With LDA, we obtain for ordered CuGa0.5Al0.5Se2 [I-4] a lattice constant a of 5.504 Å and a lattice parameter c of 10.95 Å.
Calculations on Bi replacing Si (site 2 of 5) in ordered Si2.5Ge0.5C2 [Cm] (1/15 substitution) with PBE yield a lattice constant a of 11.00 Å, a cell length b of 3.249 Å, a lattice parameter c of 8.051 Å, a mean dopant-site bond length (CN = 3) of 2.313 Å and an atomic volume change ΔΩ/Ω0 of 4.489 %.
With PBEsol, we obtain for Sb replacing Ti in dolomite-type BaB2TiO6 (1/4 substitution) a lattice constant a of 5.053 Å, a lattice parameter c of 16.78 Å, a mean dopant-site bond length (CN = 6) of 2.094 Å and an atomic volume change ΔΩ/Ω0 of 3.226 %.
Calculations on ordered Sn0.5Si3.5GeC3 [Pm] with r2SCAN yield a lattice constant a of 5.852 Å, a cell length b of 3.270 Å and a lattice parameter c of 11.21 Å.
Calculations on Zr10Al6O [P-31m] with PBE yield a lattice constant a of 8.303 Å and a lattice parameter c of 5.513 Å.
Calculations on Y replacing Hf in ordered Hf0.5Zr0.5O2 [P-4m2] (12.5% Y-doped) with r2SCAN yield a lattice constant a of 3.615 Å, a lattice parameter c of 5.196 Å, a mean dopant-site bond length (CN = 4) of 2.247 Å and an atomic volume change ΔΩ/Ω0 of 1.054 %.
With PBEsol, we obtain for a freestanding sheet of W2MoS4Se2 a lattice constant a of 3.186 Å, a cell length b of 16.55 Å and a thickness d from the bottommost to the topmost atom of 3.299 Å.
Calculations on Fe replacing Cu in Al2Cu [P-3m1] (1/9 substitution) with r2SCAN yield a lattice constant a of 2.814 Å, a lattice parameter c of 6.215 Å, a mean dopant-site bond length (CN = 12) of 2.686 Å and an atomic volume change ΔΩ/Ω0 of -0.444 %.
With PBE, we obtain for P substituting for Si (next to 2 C) in Si2CGe [Pmm2] (1 in 16) a lattice constant a of 3.491 Å, a cell length b of 3.572 Å, a lattice parameter c of 5.067 Å, a mean dopant-site bond length (CN = 2) of 1.962 Å and an atomic volume change ΔΩ/Ω0 of -0.188 %.
Calculations on Mn replacing Ni in Co3NiAl4 [Im-3m] (1/4 substitution) with PBE yield a lattice constant a of 5.730 Å, a mean dopant-site bond length (CN = 8) of 2.459 Å and an atomic volume change ΔΩ/Ω0 of -0.061 %.
Calculations on GeSi6 [P1] with PBEsol yield a lattice constant a of 3.875 Å, a cell length b of 6.700 Å and a lattice parameter c of 11.60 Å.
With PBE, we obtain for C replacing B in Zr2FeB2 [P4/mbm] (12.5% C-doped) a lattice constant a of 6.036 Å, a lattice parameter c of 3.444 Å, a d_avg (doped site to nearest atom) of 1.719 Å and an atomic volume change ΔΩ/Ω0 of -1.211 %.
Experimentally, C (R-3m) has a = 2.46, c = 10.061 Å (rhombohedral graphite, hexagonal axes, X-ray diffraction). With rev-vdW-DF2, we obtain for 3R graphite (carbon) a lattice constant a of 2.466 Å and a lattice parameter c of 9.974 Å.
Calculations on TaNb2CN2 [Immm] with PBE yield a lattice constant a of 3.138 Å, a cell length b of 4.439 Å and a lattice parameter c of 9.457 Å.
With PBEsol, we obtain for LiAgSe [P21] a lattice constant a of 4.114 Å, a cell length b of 7.873 Å, a lattice parameter c of 6.760 Å, a mass density of 5.881 g/cc, a mean nearest-neighbour distance of 2.636 Å and a β (conventional cell) of 91.55 degrees.
Experiment gives GeSb2Te4 (R-3m) a = 4.25, c = 41 Å (trigonal). With PBEsol, we obtain for GST124 (GeSb2Te4) [R-3m] a lattice constant a of 4.243 Å and a lattice parameter c of 38.86 Å.